Relaxed structures from a DFT study of S on Si's site at the Lomer edge dislocation in Si (Fd-3m)

They can include metastable forms and reference structures, such as a clean host or a free molecule. Learned potentials proposed many of the starting structures, and made any amorphous part.

The defect in the dipole's cell (SSi559), relaxed in r2SCAN:
560
Lattice="19.118 -19.3038 -1.9265 19.1181 19.3038 1.9234 0 0 15.3992" pbc="T T T"
Si 19.21 -17.244 0.001
Si 21.224 -15.866 0
Si 17.417 -15.816 0.011
Si 15.893 -11.681 0
Si 19.63 -11.737 0
Si 23.465 -11.74 0
Si 12.126 -11.557 0
Si 25.443 -10.382 0.002
Si 10.194 -10.293 0
Si 14.049 -10.294 0
Si 17.782 -10.32 -0.001
Si 21.552 -10.346 -0.001
Si 8.274 -6.475 0
Si 12.113 -6.475 -0.001
Si 15.821 -6.313 -0.001
Si 19.521 -6.198 -0.001
Si 23.383 -6.172 -0.001
Si 27.312 -6.084 -0.006
Si 31.312 -6.082 -0.006
Si 10.194 -5.24 0
Si 6.493 -5.025 0
Si 13.895 -5.025 -0.001
Si 17.57 -4.816 -0.002
Si 21.379 -4.806 -0.003
Si 25.266 -4.742 -0.004
Si 29.311 -4.72 -0.037
Si 33.358 -4.74 -0.004
Si 9.004 -1.248 -0.001
Si 11.384 -1.248 0
Si 5.42 -0.766 0.001
Si 14.967 -0.765 -0.001
Si 1.558 -0.705 0.002
Si 18.83 -0.705 0.001
Si 22.692 -0.658 0.003
Si 35.932 -0.657 0.002
Si 26.555 -0.464 0.041
Si 32.068 -0.466 0.037
Si 29.312 -3.106 1.829
Si 18.853 -18.591 1.923
Si 17.593 -14.471 1.933
Si 21.398 -14.496 1.925
Si 19.541 -13.098 1.928
Si 23.397 -13.139 1.926
Si 15.826 -12.993 1.925
Si 10.194 -9.013 1.925
Si 14.048 -9.011 1.924
Si 17.78 -8.986 1.924
Si 21.548 -8.955 1.923
Si 25.439 -8.946 1.926
Si 29.312 -8.934 1.922
Si 8.262 -7.748 1.925
Si 12.125 -7.748 1.924
Si 15.891 -7.624 1.924
Si 19.622 -7.564 1.924
Si 23.464 -7.571 1.924
Si 27.364 -7.503 1.93
Si 10.194 -3.995 1.924
Si 6.585 -3.724 1.925
Si 13.804 -3.724 1.924
Si 17.383 -3.46 1.923
Si 21.206 -3.436 1.923
Si 25.149 -3.341 1.918
Si 33.476 -3.34 1.918
Si 8.506 -2.48 1.924
Si 11.882 -2.48 1.925
Si 4.99 -2.099 1.925
Si 15.397 -2.099 1.923
Si 19.19 -2.051 1.923
Si 23.042 -2.016 1.922
Si 35.581 -2.015 1.92
Si 27.033 -1.885 1.897
Si 31.591 -1.885 1.896
Si 7.943 1.893 1.925
Si 12.445 1.893 1.925
Si 3.946 2.022 1.926
Si 16.443 2.022 1.925
Si 20.297 2.06 1.926
Si 24.063 2.135 1.949
Si 34.561 2.136 1.947
Si 27.623 2.478 1.915
Si 31.001 2.477 1.915
Si 10.194 3.108 1.925
Si 6.049 3.341 1.925
Si 14.339 3.341 1.925
Si 18.282 3.439 1.926
Si 22.089 3.488 1.937
Si 25.697 3.722 1.923
Si 32.926 3.722 1.922
Si 29.312 3.994 1.923
Si 8.256 7.476 1.925
Si 12.132 7.476 1.926
Si 16.041 7.564 1.926
Si 19.876 7.567 1.925
Si 23.612 7.624 1.924
Si 27.38 7.747 1.924
Si 10.194 8.915 1.927
Si 14.063 8.922 1.928
Si 17.954 8.958 1.925
Si 21.723 8.985 1.924
Si 25.456 9.01 1.924
Si 23.684 12.992 1.924
Si 16.123 13.132 1.925
Si 19.984 13.107 1.925
Si 18.126 14.499 1.922
Si 21.935 14.488 1.923
Si 19.201 -17.249 3.848
Si 21.218 -15.868 3.848
Si 17.395 -15.839 3.848
Si 15.892 -11.681 3.849
Si 19.635 -11.73 3.849
Si 23.469 -11.735 3.85
Si 12.125 -11.556 3.849
Si 10.194 -10.292 3.85
Si 14.048 -10.294 3.849
Si 17.782 -10.32 3.849
Si 21.555 -10.341 3.849
Si 8.273 -6.474 3.85
Si 12.114 -6.473 3.849
Si 15.825 -6.311 3.849
Si 19.528 -6.195 3.848
Si 23.394 -6.165 3.847
Si 27.348 -6.033 3.839
Si 31.276 -6.033 3.839
Si 10.194 -5.24 3.849
Si 6.491 -5.025 3.849
Si 13.897 -5.025 3.849
Si 17.576 -4.816 3.848
Si 21.391 -4.806 3.847
Si 25.285 -4.737 3.844
Si 33.339 -4.737 3.845
Si 29.312 -4.566 3.808
Si 9.004 -1.247 3.849
Si 11.385 -1.247 3.85
Si 14.974 -0.766 3.849
Si 1.544 -0.709 3.85
Si 18.844 -0.709 3.849
Si 22.717 -0.665 3.848
Si 35.907 -0.664 3.847
Si 26.663 -0.545 3.84
Si 31.962 -0.545 3.839
Si 7.548 0.542 3.85
Si 12.84 0.542 3.849
Si 3.607 0.667 3.85
Si 16.78 0.668 3.849
Si 20.653 0.713 3.848
Si 24.521 0.772 3.847
Si 34.103 0.773 3.845
Si 28.12 1.245 3.842
Si 30.503 1.244 3.842
Si 25.609 5.024 3.847
Si 33.015 5.023 3.847
Si 29.312 5.236 3.849
Si 23.679 6.311 3.849
Si 27.392 6.472 3.849
Si 31.232 6.472 3.849
Si 17.957 10.349 3.849
Si 21.726 10.319 3.849
Si 25.457 10.293 3.849
Si 19.882 11.741 3.85
Si 23.614 11.68 3.849
Si 22.122 15.844 3.849
Si 18.3 15.869 3.848
Si 20.316 17.253 3.848
Si 25.447 -10.373 3.852
Si 5.413 -0.767 3.85
Si 10.194 4.569 3.85
Si 6.172 4.739 3.85
Si 14.216 4.738 3.851
Si 18.108 4.808 3.851
Si 21.913 4.833 3.859
Si 8.233 6.032 3.852
Si 12.155 6.032 3.852
Si 16.108 6.165 3.852
Si 19.965 6.206 3.854
Si 14.067 10.358 3.853
Si 16.042 11.733 3.85
Si 12.142 11.802 3.856
Si 18.853 -18.591 5.773
Si 17.592 -14.472 5.763
Si 21.398 -14.497 5.771
Si 19.54 -13.099 5.768
Si 23.397 -13.139 5.771
Si 15.825 -12.994 5.773
Si 10.194 -9.012 5.774
Si 14.049 -9.01 5.773
Si 17.782 -8.984 5.773
Si 21.553 -8.952 5.773
Si 25.45 -8.93 5.772
Si 29.312 -8.923 5.772
Si 8.262 -7.748 5.774
Si 12.125 -7.748 5.774
Si 15.893 -7.624 5.773
Si 19.626 -7.562 5.773
Si 23.469 -7.566 5.773
Si 27.378 -7.476 5.772
Si 10.194 -3.995 5.774
Si 6.583 -3.724 5.774
Si 13.805 -3.724 5.774
Si 17.387 -3.46 5.773
Si 21.213 -3.436 5.773
Si 25.161 -3.34 5.772
Si 33.463 -3.34 5.772
Si 29.312 -3.107 5.773
Si 8.505 -2.48 5.774
Si 11.883 -2.481 5.774
Si 4.988 -2.1 5.774
Si 15.4 -2.1 5.773
Si 19.195 -2.053 5.773
Si 23.053 -2.019 5.773
Si 35.571 -2.018 5.772
Si 27.053 -1.889 5.773
Si 31.571 -1.889 5.772
Si 7.941 1.893 5.774
Si 12.448 1.892 5.774
Si 3.941 2.02 5.774
Si 16.448 2.021 5.773
Si 20.305 2.055 5.773
Si 24.101 2.102 5.773
Si 34.523 2.102 5.771
Si 27.621 2.473 5.772
Si 31.002 2.472 5.772
Si 10.194 3.107 5.774
Si 6.046 3.34 5.774
Si 14.341 3.34 5.774
Si 18.288 3.436 5.774
Si 22.111 3.465 5.773
Si 25.701 3.722 5.772
Si 32.922 3.721 5.772
Si 29.312 3.987 5.773
Si 8.258 7.482 5.775
Si 12.131 7.482 5.775
Si 16.037 7.568 5.777
Si 19.87 7.574 5.774
Si 23.614 7.624 5.773
Si 27.381 7.748 5.773
Si 10.195 8.926 5.776
Si 14.059 8.931 5.779
Si 17.95 8.963 5.775
Si 21.724 8.984 5.774
Si 25.457 9.01 5.773
Si 23.681 12.993 5.773
Si 16.112 13.139 5.773
Si 19.977 13.109 5.774
Si 18.115 14.499 5.773
Si 21.929 14.487 5.773
Si 19.209 -17.245 7.694
Si 21.224 -15.866 7.695
Si 17.416 -15.817 7.685
Si 15.893 -11.681 7.697
Si 19.631 -11.737 7.695
Si 23.468 -11.737 7.694
Si 12.126 -11.557 7.697
Si 25.446 -10.374 7.692
Si 10.194 -10.293 7.698
Si 14.049 -10.295 7.697
Si 17.782 -10.321 7.697
Si 21.552 -10.346 7.695
Si 8.273 -6.474 7.699
Si 12.114 -6.474 7.699
Si 15.825 -6.312 7.698
Si 19.528 -6.196 7.697
Si 23.394 -6.165 7.698
Si 27.348 -6.033 7.706
Si 31.276 -6.033 7.706
Si 10.194 -5.24 7.699
Si 6.491 -5.025 7.699
Si 13.897 -5.025 7.698
Si 17.576 -4.817 7.698
Si 21.391 -4.806 7.698
Si 25.285 -4.737 7.7
Si 33.339 -4.736 7.7
Si 29.312 -4.566 7.737
Si 9.004 -1.247 7.698
Si 11.385 -1.248 7.699
Si 5.413 -0.767 7.699
Si 14.974 -0.767 7.698
Si 1.544 -0.709 7.699
Si 18.844 -0.709 7.697
Si 22.717 -0.665 7.697
Si 35.907 -0.664 7.696
Si 26.663 -0.544 7.706
Si 31.962 -0.545 7.705
Si 7.548 0.542 7.699
Si 12.84 0.542 7.698
Si 3.608 0.667 7.699
Si 16.78 0.668 7.697
Si 20.653 0.713 7.698
Si 24.521 0.772 7.699
Si 34.103 0.773 7.697
Si 28.12 1.245 7.702
Si 30.503 1.245 7.703
Si 10.194 4.57 7.698
Si 6.172 4.739 7.698
Si 14.216 4.739 7.698
Si 18.109 4.807 7.697
Si 21.913 4.833 7.688
Si 25.609 5.023 7.698
Si 33.015 5.023 7.697
Si 29.312 5.236 7.696
Si 8.233 6.033 7.698
Si 12.155 6.033 7.698
Si 16.109 6.164 7.698
Si 19.965 6.206 7.693
Si 23.68 6.31 7.697
Si 27.392 6.472 7.696
Si 31.232 6.472 7.696
Si 21.723 10.321 7.698
Si 25.456 10.294 7.698
Si 14.056 10.374 7.699
Si 17.953 10.352 7.699
Si 16.036 11.738 7.699
Si 19.879 11.742 7.698
Si 23.613 11.681 7.698
Si 12.128 11.829 7.699
Si 22.118 15.843 7.698
Si 18.293 15.869 7.698
Si 20.311 17.251 7.698
Si 18.869 -18.587 9.621
Si 17.589 -14.475 9.62
Si 21.398 -14.497 9.621
Si 19.539 -13.102 9.621
Si 23.397 -13.139 9.619
Si 15.828 -12.992 9.623
Si 10.194 -9.014 9.623
Si 14.048 -9.012 9.622
Si 17.78 -8.986 9.622
Si 21.547 -8.957 9.62
Si 25.438 -8.947 9.618
Si 29.312 -8.934 9.622
Si 8.262 -7.749 9.623
Si 12.125 -7.749 9.623
Si 15.891 -7.625 9.622
Si 19.622 -7.565 9.621
Si 23.463 -7.573 9.62
Si 27.363 -7.503 9.614
Si 10.194 -3.995 9.624
Si 6.585 -3.724 9.624
Si 13.804 -3.724 9.623
Si 17.383 -3.46 9.622
Si 21.206 -3.436 9.622
Si 25.148 -3.341 9.626
Si 33.475 -3.34 9.626
Si 8.506 -2.48 9.623
Si 11.882 -2.481 9.624
Si 4.99 -2.099 9.624
Si 15.397 -2.099 9.623
Si 19.19 -2.051 9.623
Si 23.042 -2.016 9.624
Si 35.581 -2.015 9.623
Si 27.033 -1.885 9.649
Si 31.59 -1.885 9.649
Si 7.943 1.893 9.623
Si 12.445 1.893 9.622
Si 3.946 2.022 9.622
Si 16.443 2.022 9.621
Si 20.297 2.059 9.62
Si 24.063 2.135 9.598
Si 34.56 2.135 9.596
Si 27.623 2.478 9.63
Si 31 2.477 9.63
Si 10.194 3.108 9.622
Si 6.049 3.341 9.622
Si 14.339 3.341 9.622
Si 18.283 3.437 9.622
Si 22.089 3.487 9.61
Si 25.698 3.722 9.622
Si 32.926 3.722 9.622
Si 29.312 3.993 9.623
Si 8.257 7.481 9.622
Si 12.131 7.481 9.622
Si 16.038 7.567 9.62
Si 19.875 7.567 9.621
Si 23.612 7.623 9.621
Si 27.38 7.746 9.621
Si 10.194 8.925 9.621
Si 14.06 8.93 9.619
Si 17.953 8.958 9.622
Si 21.723 8.984 9.621
Si 25.456 9.009 9.621
Si 23.681 12.993 9.622
Si 16.112 13.139 9.624
Si 19.977 13.109 9.623
Si 18.114 14.499 9.623
Si 21.93 14.487 9.623
Si 29.312 -3.106 9.716
Si 19.209 -17.244 11.547
Si 21.223 -15.865 11.547
Si 17.407 -15.827 11.547
Si 15.893 -11.681 11.548
Si 19.631 -11.737 11.547
Si 23.465 -11.741 11.545
Si 12.126 -11.557 11.548
Si 25.443 -10.382 11.543
Si 10.194 -10.293 11.549
Si 14.049 -10.294 11.548
Si 17.782 -10.32 11.548
Si 21.552 -10.346 11.546
Si 8.274 -6.475 11.548
Si 12.113 -6.475 11.548
Si 15.821 -6.313 11.547
Si 19.521 -6.198 11.545
Si 23.382 -6.173 11.545
Si 10.193 -5.241 11.548
Si 6.493 -5.025 11.548
Si 13.895 -5.026 11.548
Si 17.57 -4.817 11.547
Si 21.379 -4.806 11.548
Si 25.265 -4.742 11.548
Si 33.358 -4.741 11.549
Si 9.004 -1.248 11.548
Si 11.384 -1.248 11.548
Si 5.42 -0.766 11.548
Si 14.967 -0.765 11.547
Si 1.558 -0.705 11.546
Si 18.83 -0.705 11.545
Si 22.692 -0.658 11.543
Si 35.932 -0.657 11.541
Si 26.555 -0.464 11.508
Si 32.068 -0.466 11.508
Si 7.551 0.544 11.548
Si 12.837 0.544 11.547
Si 3.616 0.67 11.547
Si 16.772 0.67 11.546
Si 20.638 0.716 11.546
Si 24.461 0.822 11.517
Si 34.162 0.823 11.515
Si 10.194 4.569 11.547
Si 6.172 4.738 11.547
Si 14.216 4.738 11.547
Si 18.108 4.808 11.546
Si 21.917 4.829 11.545
Si 25.606 5.025 11.546
Si 33.017 5.025 11.546
Si 29.312 5.241 11.546
Si 8.233 6.032 11.546
Si 12.155 6.031 11.546
Si 16.108 6.165 11.545
Si 19.967 6.203 11.547
Si 23.678 6.312 11.547
Si 27.39 6.473 11.547
Si 31.234 6.473 11.546
Si 17.958 10.347 11.547
Si 21.725 10.319 11.546
Si 25.457 10.292 11.547
Si 14.068 10.357 11.544
Si 16.043 11.732 11.546
Si 19.882 11.74 11.547
Si 23.615 11.68 11.547
Si 12.142 11.801 11.541
Si 22.122 15.844 11.547
Si 18.299 15.869 11.548
Si 20.315 17.253 11.547
Si 27.312 -6.084 11.55
Si 31.312 -6.083 11.551
Si 29.311 -4.721 11.582
Si 28.116 1.24 11.555
Si 30.507 1.238 11.555
Si 18.869 -18.587 13.475
Si 17.59 -14.475 13.475
Si 21.398 -14.497 13.473
Si 19.539 -13.101 13.473
Si 23.397 -13.14 13.472
Si 15.828 -12.992 13.473
Si 10.194 -9.013 13.474
Si 14.048 -9.011 13.473
Si 17.78 -8.986 13.473
Si 21.546 -8.957 13.472
Si 25.431 -8.958 13.472
Si 29.312 -8.946 13.472
Si 8.262 -7.749 13.474
Si 12.125 -7.749 13.473
Si 15.891 -7.624 13.473
Si 19.622 -7.563 13.472
Si 23.463 -7.573 13.472
Si 27.357 -7.525 13.472
Si 10.194 -3.996 13.473
Si 6.592 -3.726 13.474
Si 13.796 -3.726 13.473
Si 17.36 -3.462 13.472
S 29.305 -3.536 13.472
Si 21.147 -3.438 13.472
Si 25.006 -3.359 13.472
Si 33.616 -3.355 13.472
Si 8.509 -2.48 13.473
Si 11.879 -2.481 13.474
Si 5.004 -2.098 13.474
Si 15.383 -2.098 13.473
Si 19.155 -2.048 13.472
Si 22.964 -2.019 13.472
Si 35.66 -2.017 13.471
Si 26.607 -1.694 13.474
Si 32.007 -1.699 13.472
Si 7.943 1.893 13.473
Si 12.446 1.893 13.473
Si 3.945 2.022 13.473
Si 16.443 2.022 13.473
Si 20.298 2.059 13.472
Si 24.079 2.123 13.473
Si 34.545 2.123 13.471
Si 27.623 2.485 13.472
Si 31 2.483 13.472
Si 10.194 3.108 13.473
Si 6.049 3.341 13.473
Si 14.339 3.341 13.473
Si 18.283 3.439 13.473
Si 22.099 3.477 13.473
Si 25.697 3.726 13.472
Si 32.926 3.725 13.472
Si 29.312 3.999 13.473
Si 8.256 7.476 13.472
Si 12.132 7.476 13.472
Si 16.041 7.563 13.472
Si 19.875 7.567 13.473
Si 23.612 7.624 13.472
Si 27.379 7.747 13.472
Si 10.194 8.915 13.471
Si 14.063 8.922 13.47
Si 17.953 8.958 13.473
Si 21.723 8.985 13.472
Si 25.456 9.01 13.472
Si 23.684 12.991 13.471
Si 16.124 13.132 13.472
Si 19.984 13.107 13.471
Si 18.126 14.499 13.473
Si 21.935 14.488 13.473
Si 7.551 0.544 15.399
Si 12.836 0.544 15.399
Si 3.616 0.67 15.4
Si 16.772 0.671 15.399
Si 20.637 0.717 15.399
Si 24.461 0.822 15.429
Si 34.163 0.823 15.427
Si 28.116 1.24 15.389
Si 30.508 1.239 15.389
Si 10.194 4.568 15.399
Si 6.171 4.738 15.399
Si 14.217 4.737 15.399
Si 18.108 4.808 15.399
Si 21.917 4.829 15.4
Si 25.606 5.026 15.398
Si 33.018 5.025 15.398
Si 29.312 5.242 15.399
Si 8.232 6.03 15.398
Si 12.155 6.03 15.399
Si 16.109 6.164 15.399
Si 19.967 6.203 15.399
Si 23.678 6.313 15.398
Si 27.39 6.474 15.398
Si 31.234 6.474 15.398
Si 14.074 10.346 15.398
Si 17.959 10.346 15.398
Si 21.725 10.32 15.398
Si 25.457 10.293 15.398
Si 16.043 11.731 15.398
Si 19.882 11.741 15.398
Si 23.615 11.68 15.397
Si 12.149 11.779 15.399
Si 22.145 15.842 15.398
Si 18.359 15.867 15.398
Si 20.35 17.256 15.397
